First-principles data

| Formula | Theory | Remark | Result |
|---|---|---|---|
| a-N50Si50 (2.738 g/cm3) | r²SCAN | a learned potential made the glass | ε(0) 9.18 |
| Ni32Co28B18P22 amorphous alloy (at.%) | r²SCAN | a learned potential made the glass | density (d) 7.205 g/cc; average coordination number 10.5; average distance between bonded atoms 2.354 Å; energy of formation -0.221 eV per atom |
| a-Ge29As37Se28S6 (at.%) | r2SCAN with HSE06's shift | a learned potential made the glass; this method failed a lab check: Tauc gap, between like materials | computed optical band gap (Tauc) 0.935 eV |
| a-In10Ge11Sb31Te48 (at.%) | r2SCAN with HSE06's shift | a learned potential made the glass; this method failed a lab check: Tauc gap, between like materials | computed optical band gap (Tauc) 0.413 eV |
| a-SiO2–Li2O (88.9 mol% SiO2, 11.1 mol% Li2O) | r2SCAN with HSE06's shift | a learned potential made the glass | computed optical band gap (Tauc) 7.29 eV; index of refraction (n) for 633 nm light 1.500 |
| a-(In2O3)0.481(ZnO)0.37(HfO2)0.148 | r2SCAN+rVV10 | a learned potential made the glass | density (d) 6.913 g/cc; elastic modulus (E) 105 GPa; average cation coordination number 5.33; average distance between bonded atoms 2.121 Å; energy of formation -1.96 eV per atom |
| a-(HfO2)0.671(Al2O3)0.155(La2O3)0.087(SiO2)0.087 | r2SCAN with HSE06's shift | a learned potential made the glass | computed optical band gap (Tauc) 5.68 eV; index of refraction (n) for 633 nm light 1.958 |
| a-Si6Te21Se73 (at.%) | r2SCAN+rVV10 | a learned potential made the glass | density (d) 4.432 g/cc; elastic modulus (E) 12.9 GPa; average coordination number 2.18; average distance between bonded atoms 2.451 Å; energy of formation 0.0140 eV per atom |
| a-Si50Te30As20 | r²SCAN | a learned potential made the glass | ε(0) 12.3 |
| amorphous In66Si18Ga16 oxide | r2SCAN with HSE06's shift | a learned potential made the glass | index of refraction (n) for 633 nm light 1.952 |
| a-Si48H27B16N9 (2.027 g/cm3) | r2SCAN+rVV10 | a learned potential made the glass | elastic modulus (E) 85.1 GPa; average coordination number 4.07; average distance between bonded atoms 2.110 Å; energy of formation 0.0198 eV per atom; scalar pressure -0.083 GPa |
| a-(ZnO)0.701(Al2O3)0.201(Ga2O3)0.097 | r2SCAN+rVV10 | a learned potential made the glass | density (d) 4.545 g/cc; elastic modulus (E) 101 GPa; average cation coordination number 4.21; average distance between bonded atoms 1.902 Å; energy of formation -2.20 eV per atom |
| a-(Ta2O5)0.257(ZrO2)0.405(HfO2)0.243(Lu2O3)0.095 | r2SCAN with HSE06's shift | a learned potential made the glass | computed optical band gap (Tauc) 4.84 eV; index of refraction (n) for 633 nm light 2.118 |
| a-As49Se28S23 (at.%) | r2SCAN with HSE06's shift | a learned potential made the glass; this method failed a lab check: Tauc gap, between like materials | computed optical band gap (Tauc) 1.61 eV |
| a-(SiO2)0.824(La2O3)0.094(Al2O3)0.082 | HSE06 | a learned potential made the glass | computed Eg (with band tails) 6.08 eV |
| a-(SnO2)0.679(In2O3)0.131(ZnO)0.131(Ga2O3)0.06 | r2SCAN+rVV10 | a learned potential made the glass | density (d) 6.548 g/cc; elastic modulus (E) 128 GPa; average cation coordination number 5.66; average distance between bonded atoms 2.076 Å; energy of formation -1.77 eV per atom |
| amorphous Ti49La25Zr14Nb12 oxide | r2SCAN+rVV10 | a learned potential made the glass | density (d) 4.947 g/cc; elastic modulus (E) 98.1 GPa; average cation coordination number 6.25; average distance between bonded atoms 2.152 Å; energy of formation -3.45 eV per atom |
| a-Sb45S55 (at.%) | r2SCAN+rVV10 | a learned potential made the glass | density (d) 4.286 g/cc; elastic modulus (E) 20.7 GPa; average coordination number 2.52; average distance between bonded atoms 2.537 Å; energy of formation -0.175 eV per atom |
| a-C31N28Si24H17 (2.138 g/cm3) | r2SCAN with HSE06's shift | a learned potential made the glass; this method failed a lab check: refractive index | index of refraction (n) for 633 nm light 2.130 |
| a-Ge35As16Te49 (at.%) | r2SCAN with HSE06's shift | a learned potential made the glass | index of refraction (n) for 1550 nm light 4.653 |
| a-Si0.51La0.31Y0.18O0.93N0.55 | a learned potential | - | mass per unit volume 4.592 g/cc; number of atoms per unit volume 71.47 atoms/nm³; average cation coordination number 5.446 |
| Co86Zr14 amorphous alloy (at.%) | r²SCAN | a learned potential made the glass | density (d) 8.487 g/cc; average distance between bonded atoms 2.604 Å; energy of formation -0.00312 eV per atom |
| amorphous Ge35Sb26S39 | r2SCAN with HSE06's shift | a learned potential made the glass | index of refraction (n) for 1550 nm light 3.932 |
| a-Hf0.65Y0.35O0.87N0.63 | r²SCAN | a learned potential made the glass | ε(0) 24.0 |
| amorphous As23Se70Te7 | r2SCAN+rVV10 | a learned potential made the glass | density (d) 4.498 g/cc; elastic modulus (E) 15.3 GPa; average coordination number 2.26; average distance between bonded atoms 2.438 Å; energy of formation 0.0232 eV per atom |
| a-SiO1.06N0.62 | HSE06 | a learned potential made the glass | computed Eg (with band tails) 4.38 eV |
| a-(ZrO2)0.75(Y2O3)0.25 | r2SCAN with HSE06's shift | a learned potential made the glass | computed optical band gap (Tauc) 5.17 eV; index of refraction (n) for 633 nm light 2.107 |
| amorphous Co90Zr10 | r²SCAN | a learned potential made the glass | density (d) 8.598 g/cc; average distance between bonded atoms 2.578 Å; energy of formation 0.0192 eV per atom |
| amorphous Si88Al12 oxynitride with 53% N | r²SCAN | a learned potential made the glass | ε(0) 6.65 |
| a-Ge10As22Sb10Te58 (at.%) | r²SCAN | a learned potential made the glass | ε(0) 27.5 |
| a-Hf0.56Si0.44O1.11N0.6 | r2SCAN with HSE06's shift | a learned potential made the glass | computed optical band gap (Tauc) 3.88 eV; index of refraction (n) for 633 nm light 2.042 |
| amorphous Si70La16Mg14 oxynitride with 61% N | r2SCAN+rVV10 | a learned potential made the glass | density (d) 3.702 g/cc; elastic modulus (E) 144 GPa; average cation coordination number 4.59; average distance between bonded atoms 1.985 Å; energy of formation -1.95 eV per atom |